DFT results

antiperovskite Sc3SnC
functional: r2SCAN+rVV10
enthalpy of formation: -0.93 eV atom⁻¹